First-principles data

Ca₂Au (I4/mmm), fixed Ca₂Rh cell
functional: DFT (PBEsol)
phonon-induced electrical resistivity parallel to the basal plane at 300 K: 10.31 uOhm cm
phonon-limited resistivity along the c axis at 300 K: 9.400 uOhm cm
total EPC strength λ: 0.220
electron mean free path (EMFP) at 300 K: 13.27 nm

Nb₈Tl (Fmmm), fixed Nb₈Al cell
functional: DFT (r2SCAN)
mean nearest-neighbor separation: 2.797 Å
⟨d⟩ from the Tl site to its 14 NNs: 3.043 Å

antiperovskite Lu3AlC (Pm-3m)
functional: DFT (PBEsol)
min. optical phonon freq. at Γ (imag. as negative): 81.07 cm^-1

Pb₃SnSe₂S₂ (C2/m)
functional: DFT (r2SCAN)
density ρ: 7.266 g cm⁻³
mean nearest-neighbor separation: 2.984 Å
unit-cell parameter a: 14.17 Å
b: 4.270 Å
c-axis length: 7.384 Å
lattice parameter β (conventional cell): 99.97 °